Calculated properties

According to r²SCAN, Ir3Pd13Sb16 [P-3m1] has a bulk elastic modulus of 122 GPa. At the r²SCAN level, TlPd<sub>3</sub> [Pm-3m] shows a calculated bandgap energy of 0.00 eV.